First-principles data

Q: What does r2SCAN with HSE06's shift give for amorphous Si$_{14.9}$Ba$_{14.1}$Al$_{13.6}$O$_{43.6}$N$_{13.8}$ (remark: a learned potential made the glass)?
A: The calculated Tauc gap energy E$_{T}$ is 4.712 eV and the refractive index (633 nm) is 1.768.

Task: estimate the r2SCAN with HSE06's shift result for amorphous Sb31Te37Se32 (remark: a learned potential made the glass; this method failed a lab check: Tauc gap, between like materials).
Answer: calculated Tauc gap energy E$_{T}$ 0.789 eV

Q: What does r2SCAN with HSE06's shift give for amorphous Si$_{31.1}$Ca$_{8.3}$O$_{41.3}$N$_{19.4}$ (remark: a learned potential made the glass)?
A: The calculated Tauc gap energy E$_{T}$ is 5.598 eV and the refractive index (633 nm) is 1.723.

Q: What does r2SCAN with HSE06's shift give for amorphous Si$_{19.8}$B$_{8.3}$Al$_{7.9}$O$_{64}$ (remark: a learned potential made the glass)?
A: The calculated Tauc gap energy E$_{T}$ is 7.257 eV and the refractive index (633 nm) is 1.483.

Q: What does r2SCAN with HSE06's shift give for amorphous B$_{17.5}$Al$_{16.2}$Ba$_{7.9}$O$_{58.4}$ (remark: a learned potential made the glass)?
A: The calculated Tauc gap energy E$_{T}$ is 6.218 eV and the refractive index (633 nm) is 1.598.

Q: What does r2SCAN with HSE06's shift give for amorphous germanium-silicon-sulfur (23 at.% Ge, 10 at.% Si and 67 at.% S) (remark: a learned potential made the glass; this method failed a lab check: Tauc gap, between like materials)?
A: The calculated Tauc gap energy E$_{T}$ is 2.356 eV.

Q: What does r2SCAN with HSE06's shift give for amorphous Ti$_{28.3}$Ba$_{7.5}$O$_{64.2}$ (remark: a learned potential made the glass)?
A: The calculated Tauc gap energy E$_{T}$ is 4.255 eV and the refractive index (633 nm) is 2.198.

Task: estimate the r2SCAN with HSE06's shift result for amorphous Al$_{24.4}$Y$_{15.6}$O$_{60}$ (remark: a learned potential made the glass).
Answer: calculated Tauc gap energy E$_{T}$ 5.765 eV and refractive index (633 nm) 1.807

Q: What does r2SCAN with HSE06's shift give for amorphous Y66Ti23Si11 oxide (remark: a learned potential made the glass)?
A: The calculated Tauc gap energy E$_{T}$ is 4.585 eV and the refractive index (633 nm) is 2.012.

Q: What does r2SCAN with HSE06's shift give for amorphous Al$_{27.7}$Ba$_{8.9}$Sr$_{7}$Ca$_{3.3}$O$_{37.7}$N$_{15.4}$ (remark: a learned potential made the glass)?
A: The calculated Tauc gap energy E$_{T}$ is 3.781 eV and the refractive index (633 nm) is 1.884.

Task: estimate the r2SCAN with HSE06's shift result for amorphous Si$_{37.3}$B$_{5.1}$O$_{8.6}$N$_{49}$ (remark: a learned potential made the glass).
Answer: calculated Tauc gap energy E$_{T}$ 4.432 eV and refractive index (633 nm) 1.956

Q: What does r2SCAN with HSE06's shift give for amorphous Hf$_{28.8}$Pb$_{4.2}$Si$_{1.7}$O$_{65.3}$ (remark: a learned potential made the glass)?
A: The calculated Tauc gap energy E$_{T}$ is 4.481 eV and the refractive index (633 nm) is 2.091.

Task: estimate the r2SCAN with HSE06's shift result for amorphous germanium-silicon-selenium (8 at.% Ge, 37 at.% Si and 55 at.% Se) (remark: a learned potential made the glass; this method failed a lab check: Tauc gap, between like materials).
Answer: calculated Tauc gap energy E$_{T}$ 1.872 eV

Task: estimate the r2SCAN with HSE06's shift result for amorphous Si$_{18.8}$Al$_{10}$B$_{8.1}$O$_{60}$N$_{3.2}$ (remark: a learned potential made the glass).
Answer: calculated Tauc gap energy E$_{T}$ 6.524 eV and refractive index (633 nm) 1.526

Q: What does r2SCAN with HSE06's shift give for amorphous germanium-antimony-tellurium-selenium (21 at.% Ge, 44 at.% Sb, 11 at.% Te and 24 at.% Se) (remark: a learned potential made the glass; this method failed a lab check: Tauc gap, between like materials)?
A: The calculated Tauc gap energy E$_{T}$ is 0.386 eV.

Task: estimate the r2SCAN with HSE06's shift result for amorphous La34Al7Te59 oxide (remark: a learned potential made the glass).
Answer: calculated Tauc gap energy E$_{T}$ 3.762 eV and refractive index (633 nm) 2.042